Compound & Symmetry & System & Theory & r2SCAN rms vibrational amplitude of Zn per Cartesian direction at 298 K [Å] \\
\hline
spinel ZnIn2O4 & Fd-3m & element: Zn & r2SCAN, harmonic & 0.078 \\
Ba$_4$PtZn$_3$ & Pmm2 & - & r2SCAN, harmonic & 0.163 \\
Sr3Zn2Bi4 & C2/m & - & r2SCAN+rVV10, harmonic & 0.133 \\
AlSbTeZn & R3m & element: Zn & r2SCAN, harmonic & 0.122 \\
La$_3$Sn$_2$Zn & Pnma & - & r2SCAN+rVV10, harmonic & 0.116 \\